## L12 VRh3
r2SCAN results
N_3d(EF) of V in states/(eV·V atom): 0.53
N_4d(EF) of Rh in states/(eV·Rh atom): 0.46

## La4InBiN in No. 63
r²SCAN+rVV10 results
N_2p(EF) of N in states/(eV·N atom): 0.072

## Nb7W in No. 139
r2SCAN results
N_4d(EF) of Nb in states/(eV·Nb atom): 1.07
N_5d(EF) of W in states/(eV·W atom): 0.81

## Sr3AuZn3 in No. 12
r2SCAN results
N_4d(EF) of Sr in states/(eV·Sr atom): 0.84
N_5d(EF) of Au in states/(eV·Au atom): 0.048
N_3d(EF) of Zn in states/(eV·Zn atom): 0.005

## Ba2CaPt2 in No. 127
r2SCAN results
N_5d(EF) of Ba in states/(eV·Ba atom): 0.23
N_3d(EF) of Ca in states/(eV·Ca atom): 0.19
N_5d(EF) of Pt in states/(eV·Pt atom): 0.047

## NiCoRhO4 in No. 91
r²SCAN+U results
N_3d(EF) of Ni in states/(eV·Ni atom): 0.14
N_3d(EF) of Co in states/(eV·Co atom): 0.32
N_4d(EF) of Rh in states/(eV·Rh atom): 1.18
N_2p(EF) of O in states/(eV·O atom): 0.23

## SrNi2In9 in No. 191
r2SCAN results
N_4d(EF) of Sr in states/(eV·Sr atom): 0.33
N_3d(EF) of Ni in states/(eV·Ni atom): 0.52
N_5s(EF) of In in states/(eV·In atom): 0.14
N_5p(EF) of In in states/(eV·In atom): 0.22

## ScCoIn in No. 63
r2SCAN results
N_3d(EF) of Sc in states/(eV·Sc atom): 0.41
N_3d(EF) of Co in states/(eV·Co atom): 0.25
N_5s(EF) of In in states/(eV·In atom): 0.014
N_5p(EF) of In in states/(eV·In atom): 0.23

## BaCu4SbP2 in No. 123
r2SCAN results
N_5d(EF) of Ba in states/(eV·Ba atom): 0.18
N_3d(EF) of Cu in states/(eV·Cu atom): 0.18
N_5s(EF) of Sb in states/(eV·Sb atom): 0.015
N_5p(EF) of Sb in states/(eV·Sb atom): 0.76
N_3p(EF) of P in states/(eV·P atom): 0.47

## Yb2Ag7 in No. 63
r2SCAN results
N_5d(EF) of Yb in states/(eV·Yb atom): 0.60
N_4f(EF) of Yb in states/(eV·Yb atom): 1.11
N_4d(EF) of Ag in states/(eV·Ag atom): 0.036

## PtAuBi in No. 216
r2SCAN results
N_5d(EF) of Pt in states/(eV·Pt atom): 0.30
N_5d(EF) of Au in states/(eV·Au atom): 0.12
N_6s(EF) of Bi in states/(eV·Bi atom): 0.029
N_6p(EF) of Bi in states/(eV·Bi atom): 0.47

## Mn6Zn2CN in P4/mmm
r2SCAN results
N_3d(EF) of Mn in states/(eV·Mn atom): 0.44
N_3d(EF) of Zn in states/(eV·Zn atom): 0.010
N_2p(EF) of C in states/(eV·C atom): 0.19
N_2p(EF) of N in states/(eV·N atom): 0.043

## Ba2CdRuO6 in No. 12
r2SCAN results
N_5d(EF) of Ba in states/(eV·Ba atom): 0.13
N_4d(EF) of Cd in states/(eV·Cd atom): 0.021
N_4d(EF) of Ru in states/(eV·Ru atom): 2.83
N_2p(EF) of O in states/(eV·O atom): 0.69

## Ba2Te2Se5 in No. 74
r²SCAN+rVV10 results
N_5d(EF) of Ba in states/(eV·Ba atom): 0.025
N_5s(EF) of Te in states/(eV·Te atom): 0.024
N_5p(EF) of Te in states/(eV·Te atom): 0.48
N_4p(EF) of Se in states/(eV·Se atom): 0.15

## Sr2Rh3PtGa4 in P-4m2
r2SCAN results
N_4d(EF) of Sr in states/(eV·Sr atom): 0.30
N_4d(EF) of Rh in states/(eV·Rh atom): 0.38
N_5d(EF) of Pt in states/(eV·Pt atom): 0.11
N_4s(EF) of Ga in states/(eV·Ga atom): 0.059
N_4p(EF) of Ga in states/(eV·Ga atom): 0.35

## RbCr2SnO8 in No. 12
r²SCAN+U results
N_3d(EF) of Cr in states/(eV·Cr atom): 0.73
N_5s(EF) of Sn in states/(eV·Sn atom): 0.015
N_5p(EF) of Sn in states/(eV·Sn atom): 0.035
N_2p(EF) of O in states/(eV·O atom): 0.15

## SrZnIn in No. 194
r2SCAN results
N_4d(EF) of Sr in states/(eV·Sr atom): 0.54
N_3d(EF) of Zn in states/(eV·Zn atom): 0.011
N_5s(EF) of In in states/(eV·In atom): 0.013
N_5p(EF) of In in states/(eV·In atom): 0.82

## CaCuSn in No. 44
r2SCAN results
N_3d(EF) of Ca in states/(eV·Ca atom): 0.29
N_3d(EF) of Cu in states/(eV·Cu atom): 0.11
N_5s(EF) of Sn in states/(eV·Sn atom): 0.016
N_5p(EF) of Sn in states/(eV·Sn atom): 0.52

## Ca2La3Ni2 in C2/m
r2SCAN results
N_3d(EF) of Ca in states/(eV·Ca atom): 0.32
N_5d(EF) of La in states/(eV·La atom): 0.69
N_4f(EF) of La in states/(eV·La atom): 0.064
N_3d(EF) of Ni in states/(eV·Ni atom): 0.16

## Tm2In in No. 194
r2SCAN results
N_5d(EF) of Tm in states/(eV·Tm atom): 1.23
N_5s(EF) of In in states/(eV·In atom): 0.012
N_5p(EF) of In in states/(eV·In atom): 0.24

## Ni15GeSi4 in No. 123
r2SCAN results
N_3d(EF) of Ni in states/(eV·Ni atom): 0.61
N_4s(EF) of Ge in states/(eV·Ge atom): 0.00
N_4p(EF) of Ge in states/(eV·Ge atom): 0.061
N_3p(EF) of Si in states/(eV·Si atom): 0.054

## B27-titanium monoboride
r2SCAN results
N_3d(EF) of Ti in states/(eV·Ti atom): 0.81
N_2p(EF) of B in states/(eV·B atom): 0.068

## TaPtTe5 in No. 63
r²SCAN+rVV10 results
N_5d(EF) of Pt in states/(eV·Pt atom): 0.098
N_5d(EF) of Ta in states/(eV·Ta atom): 0.16
N_5s(EF) of Te in states/(eV·Te atom): 0.008
N_5p(EF) of Te in states/(eV·Te atom): 0.21

## HfTe in P-6m2
r2SCAN results
N_5d(EF) of Hf in states/(eV·Hf atom): 0.18
N_5s(EF) of Te in states/(eV·Te atom): 0.00
N_5p(EF) of Te in states/(eV·Te atom): 0.002

## Zr3Cu4Al2 in No. 12
r2SCAN results
N_4d(EF) of Zr in states/(eV·Zr atom): 1.34
N_3d(EF) of Cu in states/(eV·Cu atom): 0.17
N_3p(EF) of Al in states/(eV·Al atom): 0.40

## ScRhP in No. 62
r2SCAN results
N_3d(EF) of Sc in states/(eV·Sc atom): 0.65
N_4d(EF) of Rh in states/(eV·Rh atom): 0.79
N_3p(EF) of P in states/(eV·P atom): 0.36

## Bi3IrO7 in No. 2
r2SCAN results
N_6s(EF) of Bi in states/(eV·Bi atom): 0.022
N_6p(EF) of Bi in states/(eV·Bi atom): 0.024
N_5d(EF) of Ir in states/(eV·Ir atom): 0.43
N_2p(EF) of O in states/(eV·O atom): 0.071

## SrPd3AgIn in No. 187
r2SCAN results
N_4d(EF) of Sr in states/(eV·Sr atom): 0.27
N_4d(EF) of Pd in states/(eV·Pd atom): 0.18
N_4d(EF) of Ag in states/(eV·Ag atom): 0.051
N_5s(EF) of In in states/(eV·In atom): 0.074
N_5p(EF) of In in states/(eV·In atom): 0.50

## VNi6Rh2 in No. 12
r2SCAN results
N_3d(EF) of V in states/(eV·V atom): 0.88
N_3d(EF) of Ni in states/(eV·Ni atom): 0.85
N_4d(EF) of Rh in states/(eV·Rh atom): 0.72

## Cu6AlSi in No. 25
r2SCAN results
N_3d(EF) of Cu in states/(eV·Cu atom): 0.099
N_3p(EF) of Al in states/(eV·Al atom): 0.43
N_3p(EF) of Si in states/(eV·Si atom): 0.38

## Zr4AuInC2 in No. 187
r2SCAN results
N_4d(EF) of Zr in states/(eV·Zr atom): 0.68
N_5d(EF) of Au in states/(eV·Au atom): 0.087
N_5s(EF) of In in states/(eV·In atom): 0.031
N_5p(EF) of In in states/(eV·In atom): 0.22
N_2p(EF) of C in states/(eV·C atom): 0.11

## YbCu2Si2 in I4/mmm
r2SCAN results
N_5d(EF) of Yb in states/(eV·Yb atom): 0.35
N_4f(EF) of Yb in states/(eV·Yb atom): 1.30
N_3d(EF) of Cu in states/(eV·Cu atom): 0.098
N_3p(EF) of Si in states/(eV·Si atom): 0.28